Computed values

- amorphous SiO2 on amorphous InGaZnO4 (model 2), Zn atom (bonded to 4 O at 1.95 to 2.17 Å; 4.5 Å from the defect's centre; 0.9 Å into the amorphous InGaZnO4 from the interface) at an O vacancy with 2 N in place of 2 O beside it (charge +5; spin moment 1 μB; 4.0 Å into the amorphous InGaZnO4 from the interface) in a stack: HSE (remark: one small model of the interface; includes a wider rearrangement of the stack; an unsure alignment; atoms move off their sites; the defect has rebonded away from its first site) intrinsic-atomic-orbital (IAO) charge of Zn (ground state) 1.55 e